Compound  Symmetry  Functional  Cell volume per atom [Å³/atom]
ScHfRuCu  F-43m  HSE06  16.8
magnesium germanium nitride (MgGeN2)  I-42d, No. 122  r2SCAN+D3(BJ)-ATM  11.6